When trigonal NpNiYO6 in #163 is calculated with r2SCAN+U, the E_f is -2.63 eV atom⁻¹.
When monoclinic Ta2SeS2 in #11 is calculated with r²SCAN, the E_f is -1.07 eV atom⁻¹.
When orthorhombic Al2Ru3Sc in #65 is calculated with r²SCAN, the E_f is -0.65 eV atom⁻¹.
When monoclinic C14H14Cl2N2O4Zn in #15 is calculated with r2SCAN+rVV10, the E_f is -0.42 eV atom⁻¹.
When rhombohedral Pd7Ba2 in #166 is calculated with r²SCAN, the E_f is -0.46 eV atom⁻¹.
We ran r²SCAN on monoclinic Zn4Cu5Te3O18 in #15 and found that its E_f is -1.11 eV atom⁻¹.
When BaSr3Ag in P21/m is calculated with r²SCAN, the E_f is -0.08 eV atom⁻¹.
We ran r²SCAN on Ca2La2CuTi3O12 in P4/mmm and found that its E_f is -3.21 eV atom⁻¹.
We ran r²SCAN on monoclinic SnMgBi2O6 in #14 and found that its E_f is -1.77 eV atom⁻¹.
When monoclinic Zn5AuMg6 in #10 is calculated with r²SCAN, the E_f is -0.17 eV atom⁻¹.
When La8As5S3 in R-3m is calculated with r2SCAN+rVV10, the E_f is -2.10 eV atom⁻¹.
When hexagonal In3PdSr3Ge2 in #189 is calculated with r²SCAN, the E_f is -0.66 eV atom⁻¹.
We ran r²SCAN on Sr2CuCrO3S in P4/nmm and found that its E_f is -2.29 eV atom⁻¹.
When orthorhombic RaCuCmS3 in #63 is calculated with r2SCAN+rVV10, the E_f is -1.89 eV atom⁻¹.
We ran r²SCAN on tetragonal InZn3Pd4La2 in #115 and found that its E_f is -0.69 eV atom⁻¹.
We ran r2SCAN+rVV10 on monoclinic CeNa2CsBr8 in #10 and found that its E_f is -1.63 eV atom⁻¹.
We ran r²SCAN on orthorhombic InY2N in #63 and found that its E_f is -1.22 eV atom⁻¹.
We ran r2SCAN+rVV10 on monoclinic Cu2Te3 in #12 and found that its E_f is 0.00 eV atom⁻¹.
When K2Cu3Ge5O14 in P-1 is calculated with r2SCAN+U, the E_f is -1.69 eV atom⁻¹.
We ran r²SCAN on orthorhombic Ir6Hf3Si5 in #59 and found that its E_f is -0.99 eV atom⁻¹.
When CdIn2F8 in C2/m is calculated with r²SCAN, the E_f is -2.68 eV atom⁻¹.
When LiNp2F8 in C2/m is calculated with r2SCAN+U, the E_f is -3.85 eV atom⁻¹.
We ran r²SCAN on monoclinic RuIn2K2O6 in #12 and found that its E_f is -1.63 eV atom⁻¹.
We ran r²SCAN on tetragonal Ga5Zn8Ag in #82 and found that its E_f is 0.08 eV atom⁻¹.